- Hf2Zr3TaN6 (C2/m): r2SCAN interband ε2 (3 eV) 1.5, interband ε2 (5 eV) 3.1